* K2MnS2 in No. 72: r2SCAN+rVV10 nearest neighbours (Mn–S) 2.40 Å, nearest neighbours (K–S) 3.14 Å
* Rb4K3Au3O2 in No. 71: r2SCAN nearest neighbours (K–O) 2.61 Å, nearest neighbours (Rb–O) 2.68 Å, nearest neighbours (Rb–Au) 3.54 Å